| compound | symmetry | system | method | remark | result |
|---|---|---|---|---|---|
| Sr₃Cr₂NbO₉ | P3̄m1 | - | HSE06 | - | magnitude of the largest Cr magnetic moment within atomic spheres 2.23 Bohr magnetons |
| Pd(AsF6)2 | P-1 | - | r²SCAN+rVV10 | - | Pd RMS displacement per axis at 0 K 0.039 Å; As RMS displacement per axis at 0 K 0.042 Å; F RMS displacement per axis at 0 K 0.067 Å |
| hexagonal Tc(101̄0)/cubic PbS(100) Schottky contact | - | - | r²SCAN+rVV10 with HSE06 band edges | this method failed a lab check: a barrier's change between two metals on one substrate | n-SBH 0.14 eV |
| Pb₄ZrTi₃O₁₂ | I4mm | Ti-on-Zr antisite defect, growth conditions most conducive to defect formation | r²SCAN with HSE06 band edges | further charges may be stable; Its formation energy is below zero at every Fermi level, so either the crystal takes up this defect in bulk, or a competing phase that would limit it isn't listed | E_form (E_F at midgap) -0.26 eV |
| YAgO₂ | P6₃/mmc | n-type carriers | HSE06 + spin-orbit coupling | - | peak τ-scaled power factor σS²/τ at 900 K under the constraint abs(S) ≥ 100 μV K⁻¹ 20 ×10¹⁰ W/(m K² s) |
| LiBaFeF₆ | P312 | - | r²SCAN + spin-orbit coupling | - | orbital moment of Fe for c-axis magnetisation 0.011 Bohr magnetons; μ_orb of Fe (spins ∥ [1 1̄ 0]) 0.011 Bohr magnetons |
| Li₂W₂O₇ | P1̄ | substitutional S impurity at the O site, 2i site at (0.08, 0.71, 0.87), under the growth conditions most favorable for the defect | r²SCAN with HSE06 band edges | further charges may be stable | formation energy in the +1 charge state with the Fermi level at the valence band maximum -0.55 eV |
| ScTi₂V | P4/mmm | - | r²SCAN | - | θ_CW 182 K |